Q: What does PBEsol give for the band of the antisymmetric deformation of CH3 bonded to C (2 modes per cell) at the reacting site before the step Et* → CH2=CH2* + H* (earlier: Et is adsorbed alone) on bare Ru(0001) (1.0 nm² cell) (remark: not checked against measurements)?
A: The infrared band strength per cell for out-of-plane polarisation is 2.6 km/mol.

Q: What does HSE06 give for the Li–F complex (Li$_{\mathrm{Ga}}$–F$_{\mathrm{O}}$) in beta-gallium(III) oxide (C2/m) (charge +1, spin 1, on the Ga site with 4 O at a mean 1.84 Å and the O site with 3 Ga at a mean 1.91 Å, about Cs symmetry, nucleus: O with 2 Ga at 1.89 to 2.01 Å and 1 Li at 1.93 Å, with the most spin, mean of 2 alike)?
A: The local p-channel spin population (PAW-sphere projection) is 0.665 electrons.

Task: estimate the r2SCAN+rVV10 result for the reaction Mn(SMe2)* + 2 Cl* → Mn vacancy + MnCl2(SMe2)(g) at a top Mn atom (originally bonded to 5 Cl) on (10$\bar{1}$4)-oriented MnCl$_{2}$ surface (periodic surface cell, 1.58 nm² in area) (remark: not checked against measurements).
Answer: E$_{des}$(etch product) 2.83 eV

Q: What does r2SCAN+rVV10 give for the band of the symmetric C-H stretch of CH2 bonded to C and Ir (one mode per cell) at the reacting site after the step Pt(MeCp)Me3 → C9H15Pt* + H* (Pt(MeCp)Me3 dissociates at a C-H bond of the ring's methyl) on bare (111)-oriented Ir (computational cell 1.0 nm² in area) (remark: the product may have lower forms)?
A: The avg. bond length (stretching bonds) is 1.090 angstrom and the axial component of the bond's Cartesian interatomic force constant is 31.0 eV/Å².

Q: What does rev-vdW-DF2 give for the reaction Rh(CH2CHCH2)3* + O* → Rh(CH2CHCH2)2(CH2CHCH)* + OH* on Rh(100) (remark: this method missed its lab check; a bond is so stretched that an adsorbate may be little more than its pieces; the barrier may be far too high, as the path may not begin at the reactant's lowest pose)?
A: The ΔE‡ from the separately adsorbed reactants is 0.88 eV.

Q: What does HSE06+D3(BJ) give for a near-interface V_W in a-HfO$_{2}$/1L WSe$_{2}$ (z = 3.2 Å into the ML WSe$_{2}$ from interface 1, site with 6 Se nearest neighbours) (remark: one site in one model; this method missed its lab check)?
A: The isotropic HFCC (183W) of the atom with the largest spin population, charge state -1 is -27.2 MHz.

Q: What does r2SCAN ΔSCF give for the vacancy–Ga complex (V$_{\mathrm{Mg}}$–Ga$_{\mathrm{Mg}}$) in magnesia (MgO) (charge -1, atom: Ga with 6 O at 1.96 to 2.14 Å, part of the defect) (remark: such values missed their lab check, which had only other elements)?
A: The Ga 2p BE shift referenced to the gallium-on-magnesium defect with charge +1 is -0.83 eV, the initial-state term of ΔE$_{B}$(Ga 2p) (reference: Ga on the Mg site, defect charge +1) is -0.83 eV and the Ga 2p XPS shift due to final-state effects (referenced to gallium substituting for magnesium in the +1 charge state) is 0.00 eV.

Q: What does r2SCAN give for hexagonal zinc(II) oxide (ZnO) (P6$_{3}$mc) (hexagonal wurtzite, hydrostatic pressure held at 8 GPa, shear in the (0001)[1$\bar{1}$00] system, other stresses kept at their hydrostatic values, stress and strain zeroed after pressurization)?
A: The change in volume when sheared to 1.4% strain is 0.0 %, the change in volume when sheared to 3.5% strain is -0.1 %, the change in volume when sheared to 7% strain is -0.3 %, the change in volume when sheared to 10.5% strain is -0.6 %, the change in volume when sheared to 14% strain is -1.0 % and the change in volume when sheared to 17.5% strain is -1.6 %.

Task: estimate the rev-vdW-DF2 result for a 5-layer stack of BN in Ab Bc Ca Bc Ab stacking (sites labeled bottom to top, uppercase for anions and lowercase for cations) (remark: not checked against measurements; this method probably binds layers somewhat too strongly).
Answer: interlayer binding energy E$_{b}$ per interface 21.30 meV Å⁻²

Q: What does HSE06 on r2SCAN+rVV10 geometries give for Nd-doped monoclinic ZrO$_{2}$ (P21/c) with Nd on 6.25% of cation sites and charge-compensating vacancies on 1.56% of O sites (epitaxially strained to the (001) plane of the polar phase at +2% biaxial strain, in its own lowest-energy orientation, single Zr$_{30}$Nd$_{2}$O$_{63}$ SQS) (remark: not checked against measurements)?
A: The energy difference from the polar Pca2_1 film, E − E$_{film}$(Pca2_1) is -73.1 meV per formula unit.

Task: estimate the PBEsol ΔSCF on r2SCAN geometries result for the Li–Ge complex (Li$_{\mathrm{Al}}$–Ge$_{\mathrm{Al}}$) in aluminum nitride (AlN) (charge -1, atom: N with 1 Ge at 1.82 Å, 2 Al at 1.85 Å and 1 Li at 2.06 Å, 1.8 Å from the defect) (remark: such values missed their lab check).
Answer: binding-energy shift of the N 1s photoemission peak from its position in the defect-free material -0.66 eV

Q: What does PBEsol ΔSCF on HSE06 geometries give for an O atom (bonded to 3 In at 2.02 to 2.05 Å; 3.1 Å from the defect's centre; 3.0 Å into the amorphous In2O3 from the interface) at an In vacancy with added 3 H (charge +2; 3.5 Å into the amorphous In2O3 from the interface) in a stack of amorphous HfO2 on amorphous In2O3 (remark: atoms' shifts narrowly missed their lab check; one small model of the interface; includes a wider rearrangement of the stack)?
A: The ΔBE (O 1s, same atom, with defect minus without) is -0.23 eV, the initial-state O 1s binding energy shift relative to the same atom in the defect-free structure is -0.38 eV and the final-state component of the O 1s CLS vs. the same atom in the defect-free cell is 0.15 eV.

Task: estimate the ωB97X-D3(BJ) result for gaseous RuH(hfac)(CO)2 (name: dicarbonyl(hexafluoroacetylacetonato)hydridoruthenium).
Answer: maximum C-Ru-O angle 178 °, hydrogen–ruthenium–oxygen angle 97 ° and angle O-Ru-O 87 °

Q: What does RPBE on rescaled r2SCAN geometries give for a free-standing [110] nanowire (d = 0.99 nm) of cubic OsAl (Pm$\bar{3}$m) (Al$_{12}$Os$_{12}$ per period, 24 atoms in total) (remark: partly reconstructed from the ideal cut)?
A: The N(E$_{F}$) is 0.314 states/(eV atom).

Task: estimate the HSE06-D3(BJ)//r2SCAN+rVV10 result for a neutral Ga atom on Si's site in clean Si(001)-2x1 with its in-plane lattice constant changed by −3.0% (slab model with a 2.22 nm² lateral cell) (remark: r2SCAN+rVV10 missed its lab check; its electronic state is in doubt; may include the trapping of the dopant's carrier).
Answer: segregation energy from the ninth to the sixth atomic layer, negative if favourable -0.04 eV

Task: estimate the PBEsol ΔSCF on r2SCAN+rVV10 geometries result for a surface O atom (bonded to H and Si, and to Ga of the adsorbate; donating an H bond to O; level with the adsorbate-free surface's top heavy atom) beside intact adsorbed Ga(iPr)3 on (101)-oriented α-cristobalite SiO$_{2}$ with a single-silanol surface concentration of 4.9 × 10¹⁴ cm⁻² (adsorption density 0.61 nm⁻²) (remark: its lab check passed, but had no case like this).
Answer: O 1s core-level binding energy (CLBE, from the surface's pre-adsorption vacuum level, aligned to one measured peak) 538.60 eV and oxygen 1s core-electron binding energy shift (ΔCEBE) from the same level in the substrate 0.66 eV

Q: What does HSE06 on r2SCAN+rVV10 geometries give for a superlattice of alternating (111) layers of perovskite BaTiO$_{3}$ and BaZrO$_{3}$ (2 and 2 cation planes in turn, stress-free, space group Cm) (remark: not checked against measurements)?
A: The calculated E$_{g}$ is 3.8 eV.

Q: What does optB88-vdW//rev-vdW-DF2 give for the reaction cyclo[CCCHCHCHCH]* → CCHCHCHCHC* on Si/Ti-terminated C54-TiSi2(131) (axes a < b < c) (remark: not checked against measurements)?
A: The reaction energy E$_{rxn}$, non-interacting separate adsorbates is 0.59 eV.

Task: estimate the RPBE//r2SCAN+rVV10 result for the ligand transfer F* + Sn(acac)2 → acac* + SnF(acac), which hands acac to a top Hf atom (originally bonded to 5 F and 1 O) on amorphous HfO2 with 6.7 F per nm² (1.19 nm² cell) (remark: not checked against measurements; one patch of a glass that a learned potential made; the surface is metastable, as it has a lower form).
Answer: adsorption energy before reaction (negative if bound) -0.31 eV, overall reaction energy, separated reactants to separated products -0.42 eV, energy change from the separated reactants to the products as adsorbed, desorption not included 0.81 eV and desorption energy of the gaseous reaction product -1.23 eV

Task: estimate the r2SCAN+rVV10//rev-vdW-DF2 result for the TiCl* to Ti* + Cl* step over Al-terminated Al$_{3}$Ti(110) pre-covered by Al(CH$_{3}$) at 5.7 per nm² (slab area 1.4 × 10⁻¹⁴ cm² per cell) (remark: the same calculation in rev-vdW-DF2 missed its lab check on clean surfaces' barriers; the layer has a lower arrangement that the search missed; the search may have missed a lower arrangement of the layer; no saddle, and the path may rise further).
Answer: proposed-path barrier height above the adsorbed initial state 1.04 eV

Q: What does LAK with a full core hole on r2SCAN geometries give for an O atom (of a hydroxyl; neighbours Zn at 2.05 Å (which has 4 O), In at 2.12 Å (5 O); H at 0.967 Å; 0.97 Å from the defect) at interstitial H (charge +1; as a hydroxyl; nearest metals In at 2.5 Å, Zn at 2.6 Å, Zn at 2.8 Å, Ga at 2.9 Å and Zn at 3.2 Å) in low-density amorphous InGaZnO$_{4}$ (5.53 g/cm³) (spectrum broadened by 1 eV, photon energies calibrated using the experimental ZnO peak) (remark: such values missed their lab check; a learned potential made the glass)?
A: The leading-edge position of the O K-edge XAS at σ$_{abs}$ = 0.25 Mb is 532.76 eV, the E$_{centroid}$ (O K-edge XAS, 528–548 eV) is 539.01 eV, the E$_{peak}$ (O K-edge XAS, peak 1 of 4) is 534.9 eV, the O K-edge absorption peak energy (2nd of 4 peaks) is 537.7 eV, the energy of the 3rd of 4 peaks in the O K-edge XAS spectrum is 540.4 eV and the 4th peak energy in O K-XANES (of 4 peaks) is 546.5 eV.

Task: estimate the r2SCAN + one-dimensional multiphonon theory with HSE06 coupling result for N in an interstitial position (N$_{\mathrm{i}}$) in 3C-silicon carbide (F$\bar{4}$3m) (M$_{tot}$ = 0 μ_B at q = +1, M$_{tot}$ = 1 μ_B at q = 0) (remark: the spin is unsure; a lower electronic state was found; other routes probably dominate; such values missed their lab check badly, and real capture can be far faster).
Answer: electron-capture cross section of the +1 charge state at 300 K, direct multiphonon process 2.1e-21 cm²

Task: estimate the r2SCAN result for a free-standing 0.36 nm thick (101) film of Ru2Al3 (I4/mmm) (6 atomic layers, both faces Al-terminated and cut 0.58 Å above the next Al layer) (remark: partly reconstructed from the ideal cut).
Answer: N(E$_{F}$) 0.345 states/(eV atom)

Task: estimate the r2SCAN result for a Zn atom (with a share of the trapped electrons; neighbours O at 1.99, 2.10 and 2.35 Å; nearest metal Ga at 2.37 Å; 3.24 Å from the defect) at an O vacancy holding one H (charge -1; as H on metal; the missing O was bonded to 2 Ga and 2 Zn; nearest metals Ga at 1.6 Å, Ga at 2.1 Å, Zn at 2.4 Å, Zn at 3.3 Å and Zn at 3.4 Å) in amorphous ternary oxide containing gallium and zinc in a mole ratio of 2 to 1 (remark: such values missed their lab check; a learned potential made the glass; metals trap two of the electrons; includes a lasting rearrangement of the glass).
Answer: ⁶⁷Zn quadrupolar coupling constant C_Q -30.5 MHz and EFG asymmetry parameter η 0.79